DFT results

Formula; Functional; Remark; Result
F-43m GaP(110) on R-3 TiNb3O6(10-11); r2SCAN+rVV10; -; "work of separation 0.948 J/m²; shortest distance across 1.97 Å; interface dipole 0.988 eV"
trigonal MgBr2(0001)/rhombohedral NaYS2(10-14), fit 4; r2SCAN+rVV10; -; "work of separation 0.202 J/m²; shortest distance across 3.39 Å; interface dipole -0.232 eV"
SiO2(101) (P43212)/cubic Si(100); r2SCAN+rVV10; -; "work of separation 2.01 J/m²; shortest distance across 1.68 Å; interface dipole 0.615 eV"
CsCl-type HoHg(110)/trigonal CuScS2(11-20); r2SCAN+rVV10; this method failed a lab check: work of separation; work of separation 1.59 J/m²